Simulation summary

compound & system & method & remark & result \\
\hline
reaction Al(N(CH3)2)(EtCp)* → Al(EtCp)* + N(CH3)2* on Al-terminated NiAl(100) & - & harmonic transition-state theory on r2SCAN+rVV10//rev-vdW-DF2 & the same calculation in rev-vdW-DF2 missed its lab check on barriers; an adsorbate's ring lies on the surface, and has nearly left its metal & log10 of the forward rate constant in s⁻¹ at 200 °C 2.0; log10 of the forward rate constant in s⁻¹ at 300 °C 4.0; log10 of the forward rate constant in s⁻¹ at 400 °C 5.4; log10 of the reverse reaction rate per site in s⁻¹ at unit coverages and 300 °C 5.7 \\
CH$_{3}$OH* dissociation into CH$_{3}$* and OH* on F-precovered Mo(321) (10.8 F/nm²) & 1.11 nm² cell & harmonic transition-state theory on rev-vdW-DF2 & this method missed its lab check on clean surfaces' barriers; a structure isn't fully relaxed & log10 of the forward rate constant in s⁻¹ at 200 °C 5.1; log10 of the forward rate constant in s⁻¹ at 300 °C 7.0; log10 of the forward rate constant in s⁻¹ at 400 °C 8.4; log10 of the reverse reaction rate per site in s⁻¹ at unit coverages and 300 °C -2.3; log₁₀ of the reaction probability per gas-surface collision at 300 °C, without blocking by the layer -5.3 \\
the reaction Hf(NH2)F2* → Hf(NH2)F* + F* on Hf/N-terminated HfN(100) & - & harmonic transition-state theory on r2SCAN+rVV10//rev-vdW-DF2 & the same calculation in rev-vdW-DF2 missed its lab check on barriers & log10 of the forward rate constant in s⁻¹ at 200 °C 2.3; log10 of the forward rate constant in s⁻¹ at 300 °C 4.0; log10 of the forward rate constant in s⁻¹ at 400 °C 5.2; log10 of the reverse reaction rate per site in s⁻¹ at unit coverages and 300 °C 5.3 \\
formation of CH$_{2}$CH$_{2}$OH* and H* from CH$_{3}$CH$_{2}$OH* on the Ir(111) slab with Cp preadsorbed at a surface density of 1.9 nm⁻² & 1.61 nm² cell & harmonic transition-state theory on rev-vdW-DF2 & this method missed its lab check on clean surfaces' barriers; the layer has a lower arrangement that the search missed & log10 of the forward rate constant in s⁻¹ at 200 °C 4.3; log10 of the forward rate constant in s⁻¹ at 300 °C 5.6; log10 of the forward rate constant in s⁻¹ at 400 °C 6.5; log10 of the reverse reaction rate per site in s⁻¹ at unit coverages and 300 °C 4.9 \\
the reaction Rh(C2H4)2(Cp)* → Rh(C2H4)2* + (Cp)* on Rh(211) precovered with 7.3 CO per nm² & 1.78 nm² cell & harmonic transition-state theory on r2SCAN+rVV10//rev-vdW-DF2 & the same calculation in rev-vdW-DF2 missed its lab check on clean surfaces' barriers; an adsorbate's ring lies on the surface, and has nearly left its metal; an adsorbed state may be short-lived; only an estimate, as no saddle converged; the slab's lower magnetic state isn't used; may be too fast, as any rise to the separated fragments isn't counted & log10 of the forward rate constant in s⁻¹ at 200 °C 13.0; log10 of the forward rate constant in s⁻¹ at 300 °C 13.1; log10 of the forward rate constant in s⁻¹ at 400 °C 13.1 \\
the reaction Ru(cymene)(tmm)* → Ru(cymene)* + tmm* on Ru(0001) precovered with 3.8 NH per nm² & 1.59 nm² cell, cymene: p-cymene, tmm: trimethylenemethane & harmonic transition-state theory on optB88-vdW//rev-vdW-DF2 & the same calculation in rev-vdW-DF2 missed its lab check on clean surfaces' barriers; the path may rise further; only an estimate, as no saddle converged; may be too fast, as any rise to the separated fragments isn't counted & log10 of the forward rate constant in s⁻¹ at 200 °C -0.1; log10 of the forward rate constant in s⁻¹ at 300 °C 2.2; log10 of the forward rate constant in s⁻¹ at 400 °C 3.8; log₁₀ of the reaction probability per gas-surface collision at 300 °C, without blocking by the layer -7.9 \\
ZrHI$_{3}$* → ZrI$_{3}$* + H* on D0₂₃-ZrAl$_{3}$(110), Al-terminated & - & harmonic transition-state theory on RPBE//rev-vdW-DF2 & - & log10 of the forward rate constant in s⁻¹ at 200 °C 8.4; log10 of the forward rate constant in s⁻¹ at 300 °C 9.3; log10 of the forward rate constant in s⁻¹ at 400 °C 9.9; log10 of the reverse reaction rate per site in s⁻¹ at unit coverages and 300 °C 11.8 \\
reaction H2* → 2 H* on Al-terminated θ-CuAl2(001) precovered with 21.9 H per nm² & 1.46 nm² cell & harmonic transition-state theory on RPBE//rev-vdW-DF2 & a stray imaginary mode, so a lower structure may lie near; the surface itself rearranges; the layer rearranges into a higher form than its reference, and a lower one may exist & log10 of the forward rate constant in s⁻¹ at 200 °C -7.6; log10 of the forward rate constant in s⁻¹ at 300 °C -4.8; log10 of the forward rate constant in s⁻¹ at 400 °C -2.8 \\